Computed values

According to HSE03, monoclinic magnesium silver indium telluride (MgAgInTe3) (space group Cm, monoclinic) has a θ_D^el of 168.4 K.

At the PBEsol level, Ti2GaP (space group Cmcm) shows a θ_D^el of 457.5 K.

According to PET-OMat-S (machine-learned potential), orthorhombic intermetallic Fe3CoNi (space group Cmcm, orthorhombic) has a θ_D^el of 371.0 K.

According to PET-OMAD-S (machine-learned potential), monoclinic ordered MgGe2TeS0.5Se1.5 (space group Cm, monoclinic) has a θ_D^el of 215.9 K.

According to PBEsol, Zr6ScGa2C3 (space group C2/m) has a θ_D^el of 332.9 K.

At the PET-MAD-S 1.6 (machine-learned potential) level, Mg2RhAl2In (space group C2/m) shows a θ_D^el of 400.9 K.

According to HISS, tetragonal Al3N2P (space group I-4m2, tetragonal) has a θ_D^el of 768.4 K.

According to PBEsol, rhombohedral sodium lutetium bromide (Na3LuBr6) (space group R3, rhombohedral) has a θ_D^el of 145.0 K.

According to PBEsol+D3(BJ)-ATM, tetragonal ordered Rb0.5K0.5NaSe (space group P4mm, tetragonal) has a θ_D^el of 214.5 K.

At the HSE06 level, HfTiInAl (space group P4mm) shows a θ_D^el of 362.9 K.

According to MACE-MPA-0 (machine-learned potential), tetragonal intermetallic HgAu5Cu2 (space group I4/mmm, tetragonal) has a θ_D^el of 157.0 K.

According to PET-OMat-S (machine-learned potential), monoclinic intermetallic Sc4TiVPd6 (space group C2/m, monoclinic) has a θ_D^el of 246.5 K.

At the LDA level, NbIrAl2 (space group P4/mmm) shows a θ_D^el of 432.8 K.

According to r2SCAN, monoclinic strontium magnesium arsenide (SrMg2As2) (space group C2/m, monoclinic) has a θ_D^el of 364.6 K.

At the PBEsol level, orthorhombic Mo2SiP (space group Pmn2_1, orthorhombic) shows a θ_D^el of 566.0 K.

According to PET-MAD-S 1.6 (machine-learned potential), orthorhombic intermetallic La2Ti4PdRh3 (space group Amm2, orthorhombic) has a θ_D^el of 243.0 K.

At the PBEsol level, rhombohedral magnesium zinc telluride (Mg2Zn5Te7) (space group R3m, rhombohedral) shows a θ_D^el of 204.6 K.

According to LDA, tetragonal AgSc2AsSe2 (space group I-4m2, tetragonal) has a θ_D^el of 133.9 K.

According to PET-OMat-S (machine-learned potential), monoclinic ordered In0.6Ga0.2Al0.2P (space group Cm, monoclinic) has a θ_D^el of 343.3 K.

At the HISS level, trigonal LiLaSTe (space group P3m1, trigonal) shows a θ_D^el of 214.2 K.

According to HSE06, orthorhombic Sc3SiTe2 (space group Immm, orthorhombic) has a θ_D^el of 348.9 K.

At the PBEsol level, monoclinic hafnium zirconium platinum sulfide (Hf2ZrPtS8) (space group C2/m, monoclinic) shows a θ_D^el of 250.7 K.

At the PBEsol level, rhombohedral cesium potassium indium chloride (CsK2InCl6) (space group R-3, rhombohedral) shows a θ_D^el of 154.8 K.

At the r2SCAN level, triclinic RbTaSI3Cl (space group P1, triclinic) shows a θ_D^el of 101.6 K.

At the HSE06 level, trigonal sodium iridium telluride (NaIrTe2) (space group P-3m1, trigonal) shows a θ_D^el of 220.3 K.

At the SOGGA level, trigonal strontium calcium telluride (Sr2CaTe3) (space group P-3m1, trigonal) shows a θ_D^el of 221.1 K.

At the r2SCAN level, monoclinic potassium aluminum gallium oxide (K3AlGa2O6) (space group C2/m, monoclinic) shows a θ_D^el of 586.5 K.

At the PBEsol level, monoclinic BiSbTe3 (space group P2_1/m, monoclinic) shows a θ_D^el of 129.0 K.

According to HSE06, rhombohedral intermetallic SrMgZn2 (space group R-3m, rhombohedral) has a θ_D^el of 235.3 K.

According to PBEsol, orthorhombic barium lithium aluminum sulfide (BaLi2AlS4) (space group I222, orthorhombic) has a θ_D^el of 244.4 K.

At the PBEsol level, orthorhombic zirconium aluminum boride (ZrAlB4) (space group Pmma, orthorhombic) (superlattice with 2/2 periodicity) shows a θ_D^el of 899.5 K.

At the PBEsol level, monoclinic strontium cadmium oxide (SrCd5O6) (space group C2/m, monoclinic) shows a θ_D^el of 358.7 K.